Simulation summary

Formula & Space group & Case & experiment & Theory & Remark & Result \\
\hline
Hf$_2$N$_5$NbTi$_2$ & No. 8 & +1% [001] uniaxial strain & - & PBEsol & - & V/N 10.5 Å³/atom \\
SrHfO3 & Pnma & - & density = 7.6 g/cm³ (orthorhombic perovskite), a = 4.069 Å (perovskite, on the paper's own axes) & r2SCAN & - & mass per unit volume 7.689 g/cm3; mean nearest-neighbor separation 2.167 Å; unit-cell parameter a 5.780 Å; b-axis length 8.147 Å; lattice constant c 5.762 Å; shortest Hf nearest-neighbor distance 2.073 Å \\
MgO$_2$Sn & - & isolated sheet & - & PBE & - & mean nearest-neighbor separation 2.066 Å; vertical height h between the lowest and highest atoms 1.475 Å; unit-cell parameter a 3.936 Å; mean distance between the magnesium site and the 4 closest atoms 1.999 Å \\
Na$_2$NbO$_6$Ta & No. 146 & - & - & PBE & doubtful & harmonic mean of the directional hole effective masses 3.247 mₑ \\